Simulation summary

| crystal | symmetry | system | lab value | theory | remark | calculated energy gap [eV] |
|---|---|---|---|---|---|---|
| Ta5Mn4Ni | No. 123 | - | - | HISS | - | 0.0 |
| chalcopyrite AgAlSe2 | - | uniaxial strain ∥ [001]: +1%, transverse dimensions constant | unstrained AgAlSe2 (chalcopyrite, I-42d): band gap = 2.55 eV | HSE03 | - | 2.1 |
| TiSn3S8 | R-3m | -1% biaxial strain in the (11-20) plane | - | PBEsol0 | - | 2.0 |
| W2Pt3 | I4/mmm | on the lattice of V2Pt3 | - | DFT (PBEsol) | - | 0.0 |
| MgNa2SnSe4 | No. 82 | - | - | HSE06 hybrid DFT | doubtful: it relaxed to a cell whose proportions differ from the given one's by over 8% | 2.8 |
| CsRbAgAs | No. 11 | - | - | rSCAN | - | 1.4 |
| Pb3GeSe4 | No. 6 | ordered, space group Pm | - | N12 | - | 0.4 |
| Cs4CdZnGe2 | No. 12 | biaxial ε_∥ = +3%, (001) plane | - | HSE06 hybrid DFT | - | 0.8 |